Computed values

At the DD-PBE0 on HSE06 geometries level, the lanthanum-tantalum pair (La_Hf–Ta_Hf) in m-HfO2 (charge +1, spin 1/2, about C1 symmetry, nucleus: Hf with 7 O at 2.02 to 2.23 Å, 3.12 Å from the atom with the most spin) (remark: the isotropic part lacks core polarization) shows an isotropic ¹⁷⁷Hf hyperfine coupling a of -7.49 MHz and an axial ¹⁷⁷Hf hyperfine coupling b (A∥ = a + 2b) of -0.35 MHz.